Computed values

[revTPSS] NbTaC (space group P3m1): formation energy from the elements = -0.62 eV/atom